## SrPd6P2 (No. 205)
DFT-r2SCAN results
bulk modulus: 137 GPa

## HfTaPt6 (No. 194)
DFT-r2SCAN results
bulk modulus: 268 GPa

## double perovskite tricalcium tellurate
DFT-r2SCAN results
bulk modulus: 126 GPa

## Ba2CuGeSi2 (Fmmm)
r2SCAN+rVV10 results
bulk modulus: 58 GPa

## YNb2O6 (No. 12)
r2SCAN+rVV10 results
bulk modulus: 136 GPa

## BaV4O9 (No. 13)
r2SCAN+U results
bulk modulus: 89 GPa

## Li3Cu2Al4 (No. 164)
DFT-r2SCAN results
bulk modulus: 80 GPa

## SrZnV(PO4)2 (P-1)
r2SCAN+U results
bulk modulus: 89 GPa

## Be4Te3Se (No. 121)
r2SCAN+rVV10 results
bulk modulus: 65 GPa

## Ca2CoIrO6 (P21/c)
DFT-r2SCAN results
bulk modulus: 160 GPa

## osmium digermanide (OsGe2) (No. 12)
DFT-r2SCAN results
bulk modulus: 181 GPa

## CdZn2O3 (No. 36)
DFT-r2SCAN results
bulk modulus: 135 GPa

## IrCu3 (No. 62)
DFT-r2SCAN results
bulk modulus: 203 GPa

## Sc6Ni2In (No. 71)
DFT-r2SCAN results
bulk modulus: 77 GPa

## CsPrHgTe3 (Cmcm)
r2SCAN+rVV10 results
bulk modulus: 21 GPa

## BaIn2F8 (No. 12)
DFT-r2SCAN results
bulk modulus: 106 GPa

## Mg3MnTe4 (No. 115)
DFT-r2SCAN results
bulk modulus: 38 GPa

## AgRhS2 (No. 166)
r2SCAN+rVV10 results
bulk modulus: 103 GPa

## SrSn4 (No. 63)
DFT-r2SCAN results
bulk modulus: 45 GPa

## LaMnSbO6 (No. 149)
r2SCAN+U results
bulk modulus: 150 GPa

## ErMnAl (No. 74)
DFT-r2SCAN results
bulk modulus: 73 GPa

## Tm3CrO6 (No. 148)
DFT-r2SCAN results
bulk modulus: 176 GPa

## Cu5Au6In (No. 10)
DFT-r2SCAN results
bulk modulus: 146 GPa

## HfCo3Al2 (No. 164)
DFT-r2SCAN results
bulk modulus: 164 GPa

## AlSiS (R-3m)
r2SCAN+D4 results
bulk modulus: 41 GPa

## YSc2Zn9 (No. 166)
DFT-r2SCAN results
bulk modulus: 92 GPa

## Sc4Mg5 (No. 139)
DFT-r2SCAN results
bulk modulus: 48 GPa

## Mg4Pd3Cu (R-3m)
DFT-r2SCAN results
bulk modulus: 96 GPa

## CoF2 (P42/mnm)
r2SCAN+U results
bulk modulus: 116 GPa
experiment: bulk modulus 102 GPa

## CaRuO4 (No. 60)
DFT-r2SCAN results
bulk modulus: 86 GPa

## Ti4Re3Ni (No. 229)
DFT-r2SCAN results
bulk modulus: 222 GPa

## AcVO3 (No. 221)
DFT-r2SCAN results
bulk modulus: 193 GPa